Computed values

the gas-phase electron-impact dissociative ionization WSF$_2$ + e⁻ → S⁺ + WF$_2$ + 2e⁻ was studied in ωB97M-V//ωB97X-D3(BJ) (remark: not checked against measurements; a ground state's spin is unsure), where its thermochemical threshold energy at 0 K equals 15.48 eV.